At the r²SCAN+U level, CaCuV2O7 (P2/c, no. 13) shows a mean Bader basin volume (Ca) of 12.1 Å³, a mean Bader basin volume (Cu) of 11.6 Å³, a mean Bader basin volume (V) of 7.5 Å³ and a mean Bader basin volume (O) of 16.1 Å³.

At the r2SCAN level, Sr2PtP3 (Fmmm) shows a mean Bader basin volume (Sr) of 18.4 Å³, a mean Bader basin volume (Pt) of 26.3 Å³ and a mean Bader basin volume (P) of 23.7 Å³.

At the r2SCAN level, Ta2Ru3Pt3 (Pmmm) shows a mean Bader basin volume (Ta) of 11.9 Å³, a mean Bader basin volume (Ru) of 14.7 Å³ and a mean Bader basin volume (Pt) of 17.1 Å³.

At the r2SCAN level, CaLaAuGa (F-43m, no. 216) shows a mean Bader basin volume (Ca) of 14.4 Å³, a mean Bader basin volume (La) of 23.7 Å³, a mean Bader basin volume (Au) of 33.5 Å³ and a mean Bader basin volume (Ga) of 30.6 Å³.

At the r2SCAN level, Co3S4 (Fd-3m, no. 227) shows a mean Bader basin volume (Co) of 10.2 Å³ and a mean Bader basin volume (S) of 18.7 Å³.

At the r2SCAN level, Rb2BO3 (P63/mmc) shows a mean Bader basin volume (Rb) of 27.2 Å³, a mean Bader basin volume (B) of 1.6 Å³ and a mean Bader basin volume (O) of 20.4 Å³.

According to r2SCAN, Au7Zn3 (C2/m, no. 12) has a mean Bader basin volume (Au) of 18.7 Å³ and a mean Bader basin volume (Zn) of 11.2 Å³.

At the r2SCAN level, MnRuP (P21/c) shows a mean Bader basin volume (Mn) of 9.6 Å³, a mean Bader basin volume (Ru) of 14.7 Å³ and a mean Bader basin volume (P) of 13.5 Å³.

At the r2SCAN level, CaMgSi2 (Pnma, no. 62) shows a mean Bader basin volume (Ca) of 14.8 Å³, a mean Bader basin volume (Mg) of 6.9 Å³ and a mean Bader basin volume (Si) of 31.5 Å³.

At the r2SCAN level, ordered Mg0.75Zn0.25 (Cmcm, no. 63) shows a mean Bader basin volume (Mg) of 10.6 Å³ and a mean Bader basin volume (Zn) of 44.4 Å³.

According to r²SCAN+rVV10, CuGaGeTe4 (I-4) has a mean Bader basin volume (Cu) of 17.0 Å³, a mean Bader basin volume (Ga) of 18.1 Å³, a mean Bader basin volume (Ge) of 20.7 Å³ and a mean Bader basin volume (Te) of 36.7 Å³.

At the r2SCAN level, Au8In2Bi (P-1) shows a mean Bader basin volume (Au) of 20.8 Å³, a mean Bader basin volume (In) of 17.6 Å³ and a mean Bader basin volume (Bi) of 23.5 Å³.

At the r²SCAN+rVV10 level, PtSe4 (P21/c, no. 14) shows a mean Bader basin volume (Pt) of 17.9 Å³ and a mean Bader basin volume (Se) of 24.0 Å³.

At the r2SCAN level, Sr5In2As (I4/mcm, no. 140) shows a mean Bader basin volume (Sr) of 25.0 Å³, a mean Bader basin volume (In) of 50.7 Å³ and a mean Bader basin volume (As) of 55.7 Å³.

At the r2SCAN level, La2CuSn3 (Fmmm, no. 69) shows a mean Bader basin volume (La) of 25.2 Å³, a mean Bader basin volume (Cu) of 19.9 Å³ and a mean Bader basin volume (Sn) of 31.4 Å³.

According to r²SCAN+rVV10, Ba2PdAsH (P21/m, no. 11) has a mean Bader basin volume (Ba) of 29.2 Å³, a mean Bader basin volume (Pd) of 23.8 Å³, a mean Bader basin volume (As) of 36.0 Å³ and a mean Bader basin volume (H) of 11.6 Å³.